| Compound | Space group | System | Theory | Result |
|---|---|---|---|---|
| β-PbO₂ | - | -1.2% biaxial strain in the (100) plane | DFT (r2SCAN) | strain energy 1.781 meV/atom; mean biaxial stress (tension positive) -1.673 GPa |
| Ruddlesden-Popper Sr2TiO4 | I4/mmm | +1.5% biaxial strain in the (110) plane, other dimensions held | SCAN+rVV10 | strain energy 5.609 meV/atom; mean biaxial stress (tension positive) 4.786 GPa |
| YScAlN₃ | P3m1 | +2.4% uniaxial strain along [1-100] | DFT (PBEsol) | strain energy 5.175 meV/atom; uniaxial tensile stress (negative in compression) 6.064 GPa |
| Cr₂Co | Fd3̄m | -1.5% biaxial strain in the (111) plane, other dimensions held | hybrid DFT (HSE06) | strain energy 9.981 meV/atom; mean biaxial stress (tension positive) -9.947 GPa |